According to HSEsol, a (101) slab of tetragonal IrRu2Si3 [P4/mmm, no. 123] (8.4 Å thick layer) has a calculated electronic band gap of 0.00 eV.

According to DFT (PBEsol), a (110) slab of tetragonal Cu5Au4Ni [P4/mmm, no. 123] (8.2 Å thick layer) has a calculated electronic band gap of 0.00 eV.